Computed values

With HSE06 hybrid DFT, we obtain for LaScBi2Al4O12 (P-42m) (remark: doubtful: it includes the strain energy of another functional's geometry) an alloy formation enthalpy from the P42/mcm parent compounds LaBiAl<sub>2</sub>O<sub>6</sub> and ScBiAl<sub>2</sub>O<sub>6</sub> of -2.404 meV/atom.
With PET-OMat-S (machine-learned potential), we obtain for CoTiGe (P31m, No. 157) an average volume per atom of 13.8 A^3/atom.
Calculations on the Br<sub>S</sub> defect (next to 1 Mo and 2 Nb) in Mo<sub>2</sub>WNbS<sub>8</sub> (Pmm2, No. 25) (1/16 substitution) with rev-vdW-DF2 yield a length of lattice vector a of 3.211 Å, a unit-cell parameter b of 12.34 Å, a unit-cell edge length c of 5.570 Å, a mean dopant–neighbour distance over the 3 closest atoms of 2.616 Å and a relative change in volume per atom of 1.518 %.
Calculations on the Te<sub>P</sub> defect (4-fold site) in InBP<sub>2</sub> (R3m, No. 160) (1/14 substitution) with r2SCAN meta-GGA yield a length of lattice vector a of 3.683 Å, a unit-cell edge length c of 19.12 Å, an average distance from the impurity site to its closest neighbour of 2.265 Å and a relative change in volume per atom of 2.538 %.
Calculations on GaInAlSb<sub>3</sub> (P1, No. 1) with PET-OMAD-S (machine-learned potential) yield a longitudinal sound speed in the polycrystalline material of 3.800 km s⁻¹, a transverse wave speed c<sub>T</sub> in a polycrystalline solid of 2.073 km s⁻¹ and an elastic-constant Debye temperature T<sub>D</sub> of 220.1 K.
With PBE0@PBE, we obtain for the C<sub>N</sub> defect (site 6 of 8) in ordered Ge<sub>1.5</sub>Si<sub>1.5</sub>N<sub>4</sub> (Pm, No. 6) (1/16 substitution) (remark: doubtful) a calculated maximum gap around the Fermi energy of 2.659 eV.
With r2SCAN meta-GGA, we obtain for a neutral Zn vacancy (site 1 of 2) in CdZn2Se3 (P63mc) (48-atom cell, from the pure elements) (remark: doubtful) an E<sub>form</sub> of 3.53 eV.
Calculations on a 2D sheet of VHfS<sub>4</sub> (P2/m, No. 10) (1-layer slab) with DFT (PBE) yield a work function φ of 5.87 eV.